Calculated properties

compound	case	functional	remark	shortest bond length Ir-Ir [Å]	longest bond length Ir-Ir [Å]	bond length Ir-Ga (to the adsorbate) [Å]
bare Ir(111) surface	surface Ir atom (bonded to 9 Ir, and to Ga of the adsorbate; level with the adsorbate-free surface's top heavy atom) beside intact adsorbed GaCl3, coverage 0.98 per nm²	r2SCAN+rVV10	at best metastable, as a reacted form is lower	2.69	2.78	2.41